DFT results

Sn in Si(001) exposed to Cl at Δμ_Cl = −0.05 eV by r2SCAN => surface free energy 0.429 J m-2, average surface stress 0.336 N/m, separation from the nearest phase boundary 0.95 eV, energy of segregation -0.129 eV